First-principles data

| Crystal | Case | Theory | Remark | Result |
|---|---|---|---|---|
| gaseous Zn(MeCp)2 | name: bis(methylcyclopentadienyl)zinc | ωB97M-V//ωB97X-D3(BJ) | - | carbon 2p content of the orbital vacated by vertical electron removal 95 %; rms radius of the orbital vacated by ionization without geometry relaxation 2.0 Å |
| gas-phase oxidative addition Ru(CH3)Cp(CO) + SiH2Cl2 → Ru(SiH2Cl)(CH3)CpCl(CO) | - | r2SCAN-D4//ωB97X-D3(BJ) | the same calculation in ωB97M-V missed its lab check on activation energies; part of the path wasn't followed, so the barrier may be higher | enthalpic barrier at 298 K from infinitely separated reactants along the singlet reaction path -53.2 kJ mol⁻¹ |